[r2SCAN meta-GGA] O diffusion along the Σ27 (115)[1-10] symmetric tilt grain boundary in fcc Cu (remark: this method missed its lab check): relative stability of substitutional O (energy above the lowest-energy O state there) = 0.52 eV, energy penalty for interstitial occupancy by O relative to its most stable state there = 0.00 eV